Simulation summary

When the reaction O-InMe2* + H2O → O-InMe(OH)* + CH4 (co-reactant's ligand exchange; following O-H* + InMe3 → O-InMe2* + CH4; the grafted In is bonded to one O and one OH of the surface) on hydroxylated m-HfO$_{2}$($\bar{1}$11) surface with 2.3 nm⁻² terminal and 2.3 nm⁻² bridging OH (simulation box cross-sectional area: 1.31 nm2) is calculated with rev-vdW-DF2//r²SCAN+rVV10 (remark: not checked against measurements), the ΔE$_{ads}$ of the pre-reaction complex (negative when bound) is -1.26 eV, the overall reaction energy ΔE (isolated reactants → isolated products) is -1.53 eV, the energy of the adsorbed products relative to the separated reactants, prior to desorption is -1.76 eV and the energy change on desorption of the product molecule (adsorbed → gas) is 0.22 eV.

We ran r²SCAN on an O atom (bonded to 4 Zn; 3.64 Å from the defect) at an O vacancy holding two H (charge +2; as one H on metal and a hydroxyl; the missing O was bonded to 2 Ga and 1 Zn; nearest metals Ga at 1.8 Å, Ga at 1.9 Å, Zn at 2.6 Å, Zn at 3.2 Å and Ga at 3.4 Å) in amorphous mixed oxide of indium, gallium and zinc in the atomic proportions 1:3:6 (remark: not checked against measurements; a learned potential made the glass; without the cell's charged background, about 0.2 eV higher per unit of positive charge; with the core hole its sign may differ) and found that its initial-state O 1s core-level binding energy shift relative to the O average in the defect-free film is 0.73 eV and its O 1s binding energy shift in the initial-state approximation, relative to the same atom without the defect is -0.02 eV.

When the reaction AlH(acac)* → AlH* + acac* on Al-terminated NiAl(100) (acac: acetylacetonate) is calculated with r²SCAN+rVV10//rev-vdW-DF2 (remark: the same calculation in rev-vdW-DF2 missed its lab check), the activation barrier relative to the adsorbed reactant is 1.00 eV.

When an interface-adjacent O vacancy in the SiO$_{2}$/4H-SiC(1$\bar{1}$00) heterostructure (5.5 Å from interface 1 in a-SiO$_{2}$, coordinated by 2 Si) is calculated with HSE06 (remark: one site in one model), the M$_{tot}$ (spin) for charge state +2 is 0.00 μ_B and the minimum Si–Si distance across the vacancy (q = +2) is 4.26 Å.

When a Ni-for-Zr substitution (Ni$_\text{Zr}$) in monoclinic zirconium dioxide (charge +2, spin 1, about C1 symmetry, nucleus: Ni with 6 O at 1.84 to 2.00 Å, part of the defect, 1.92 Å from the atom with the most spin) is calculated with DD-PBE0 on HSE06 geometries (remark: transition-metal guests' couplings missed their lab check; a lower, rearranged state exists; much of the isotropic part may be the PAW potential's error; the orbital term is left out, and may be large), the A$_{iso}$(⁶¹Ni) is 8.79 MHz.

We ran r²SCAN on r²SCAN+rVV10 geometries on intact adsorbed CH2 on bare Ir(111) (coverage 0.98 per nm²) (remark: at best metastable, as a reacted form is lower) and found that its work function (WF) of the surface with the adsorbed species is 5.35 eV.

We ran RPBE//rev-vdW-DF2 on the reaction SiI2* → SiI* + I* on Co/Si-terminated CoSi2(110) and found that its transition-state energy referenced to the vapor-phase reactant is -1.47 eV.

When Pt substituting for one N atom in the outermost layer of the TiN(100) surface (Pt displaced from the lattice site after relaxation) is calculated with rev-vdW-DF2 (remark: this method missed its lab check on pure metals), the E$_{subst}$(Pt_N) relative to Pt(s) and NH$_{3}$(g) − 3/2 H$_{2}$ is 1.57 eV and the energy change on moving the impurity to this site from an equivalent site 4.3 Å below the surface is -4.92 eV.

We ran r²SCAN+rVV10 on the etch step (*N)3SiF + HF(g) + NH3(g) → (*N)2SiF2 + *NH + NH3(g) (HF breaking the Si-N back bond, with NH3 as the proton's relay) on non-crystalline Si$_{3}$N$_{4}$ with areal densities of 4.3 fluorine atoms/nm² and 4.3 NH groups/nm² (site: Si, initial bonds: F 1.58 Å, N 1.73 Å, N 1.77 Å, N 1.80 Å, bond broken: 1.80 Å, cell area: 1.16 nm²) (remark: one patch of a glass that a learned potential made; one site of one small amorphous model; the saddle covers only a later part of the step; the surface is metastable, as it has a lower form) and found that its zero-point correction to the activation barrier (from the start of the path) is -0.05 eV and its zero-point vibrational energy (ZPVE) contribution to the transition state energy relative to isolated reactants is 0.21 eV.

We ran HSE06 on a Nb-for-Ga substitution (Nb$_\text{Ga}$) in monoclinic gallium(III) oxide (charge +1, spin 1/2, on the Ga site with 6 O at a mean 2.00 Å, about Cs symmetry, nucleus: O with 2 Ga at 1.88 Å and 1 Nb at 1.97 Å, 1.97 Å from the atom with the most spin) and found that its ¹⁷O isotropic hyperfine coupling constant is 2.92 MHz, its anisotropic ¹⁷O hyperfine coupling constant b (A∥ = a + 2b) is 1.14 MHz, its eQV_zz/h at the ¹⁷O nucleus is 4.30 MHz, its quadrupolar asymmetry parameter η$_{Q}$ is 0.60, its N↑ − N↓ in the atom's Voronoi cell is -0.002 electrons and its l = 0 projected spin population in the atom's PAW sphere is -0.001 electrons.

We ran r²SCAN+rVV10 on a free-standing (001) film of 6 cation layers cut from antipolar orthorhombic (Pbca) ZrO2 (indexed on a 10.1 × 5.3 × 5.1 Å cell, bare, doped with 2 Gd for Zr and 1 O vacancy per 53 Å² cell, dopants in the middle layers) (remark: not checked against measurements; the doped film is only metastable; includes a rearrangement of a face) and found that its dopant solution energy (bixbyite Gd$_{2}$O$_{3}$ consumed, monoclinic ZrO$_{2}$ formed) is 0.314 eV per Gd and its magnitude of the change in the vacuum-level step ΔE$_{vac}$ due to doping is 0.43 eV.

We ran harmonic transition-state theory on RPBE//rev-vdW-DF2 on NH$_{3}$(ads) → NH$_{2}$(ads) + H(ads) on RuAl(110) with mixed Al/Ru termination and found that its 200 °C forward rate constant, log10(k/s⁻¹) is -0.2, its 300 °C forward rate constant, log10(k/s⁻¹) is 1.9, its 400 °C forward rate constant, log10(k/s⁻¹) is 3.4, its log10(k$_{rev}$/s⁻¹) at 300 °C, per site at unit coverages is 1.5 and its common logarithm of the reaction probability per molecule striking the surface from the gas at 300 °C is -8.5.

We ran rev-vdW-DF2 on the band of the Si-O stretch of OH bonded to Si (mixed with the bend of OH bonded to Si; motion of the slab's own bonds; the lower in wavenumber of 2 such; 2 modes per cell) at the reacting site before the step O-MoCl4* + BEt3 → O-MoEtCl3* + BEt2Cl (earlier: MoCl5 binds at O-H and loses Cl as HCl) on α-cristobalite SiO2(101) with 4.9 single silanols per nm² (1.6 nm² cell) (remark: not checked against measurements) and found that its I$_{IR}$ per cell (E ⊥ surface) is 18 km/mol.

We ran rev-vdW-DF2//r²SCAN+rVV10 on the reaction H2O → OH* + H* (dissociative adsorption) on GaAs(110) clean surface (slab model with a 1.35 nm² lateral cell) (remark: r2SCAN+rVV10 missed its lab check on barriers) and found that its forward reaction barrier from the adsorbed state is 1.44 eV, its E$_{TS}$ − E(separated reactants) is 0.64 eV and its reverse activation energy is 0.56 eV.

We ran HSE06 ΔSCF on r²SCAN geometries on an In atom (with a share of the trapped electrons; neighbours O at 2.14, 2.20 and 2.21 Å; nearest metal Zn at 2.57 Å; 1.72 Å from the defect) at an O vacancy holding one H (charge -1; as H on metal; the missing O was bonded to 1 In, 1 Ga and 2 Zn; nearest metals In at 1.7 Å, Zn at 2.1 Å, Zn at 2.2 Å, Ga at 2.6 Å and Ga at 3.5 Å) in amorphous mixed oxide of indium, gallium and zinc in the atomic proportions 1:1:2 (remark: not checked against measurements; a learned potential made the glass; metals trap two of the electrons, and in HSE06 such forms are almost never as stable as charge +1; without the cell's charged background, about 0.2 eV higher per unit of positive charge) and found that its In 3d core-level shift (CLS) from the mean In binding energy in the pristine film is -0.14 eV.

We ran r²SCAN on Si substituting for Ta at the (10-11) twin boundary in WC-type TaN (most stable site, one solute atom per 0.90 nm²) and found that its distance from the Si solute to the nearest N atom is 1.81 Å, its Bader partial charge of the Si impurity atom is 1.42 e, its Hirshfeld-projected local moment on the Si impurity atom is 0.00 μ_B and its silicon solute atomic volume from Voronoi analysis is 11.6 Å³.